r2SCAN gives a vanadium atom occupying a gallium lattice site in zinc blende gallium arsenide (charge-neutral, N↑ − N↓ = 2) an interatomic separation r(V-As) for the 4 As atoms closest to V of 2.46 Å and a harmonic vanadium–arsenic stretch constant for the 4 closest arsenic atoms of 7.0 eV/Å².